DFT results

Task: estimate the r2SCAN+rVV10 result for the reaction O-[C4H12NSi]* + MoF6 → O-MoF5* + [C4H12NSi]F at a full inhibitor layer of bis(dimethylamino)dimethylsilane (bound by SiMe2(NMe2)2 + H* → SiC4H12N* + C2H7N; 2.1 per nm²), less one molecule per cell, on amorphous SiO2 surface with an OH density of 4.1 nm⁻² (1.45 nm² periodic slab model) (remark: not checked against measurements; its electronic state is in doubt; one patch of a glass that a learned potential made; the reference layer relaxed to a lower form; the slab has a lower form).
Answer: saddle-point energy relative to the isolated reactants 1.42 eV and activation barrier from the adsorbed state 1.90 eV